{"formula": "Li2ZnSiTe4", "sg": "I-4", "xc": "hybrid DFT (HSE06)", "V/N [Å3/atom]": 29.3}